Crystal  System  Functional  Remark  kr,H/kr,D at 125 °C  kr,H/kr,D at 400 °C
a Si dangling bond (backed by three C) near the interface of nitrided SiO2 on the polar faces of 4H-SiC  0.7 Å into the 4H-SiC from interface 1, the Si face, (0001), of 4H-SiC against nitrided SiO2, total charge 0, reaction: Si-F + H2O → Si-OH + HF  r²SCAN + harmonic transition-state theory  one path at one site in one model; an end point may not be fully relaxed; only H's modes are counted, with one too many at the saddle; no tunnelling; not checked against measurements  1.8  1.4